Simulation summary

1. CH3I adsorbate on CoSi2(111), Si-terminated: rev-vdW-DF2 d(I_ads–Co_surf), shortest 2.67 angstrom, d(I_ads–Si_surf), shortest 3.10 angstrom, adsorbate C–H bond length 1.09 angstrom, adsorbate C–I bond length 2.20 angstrom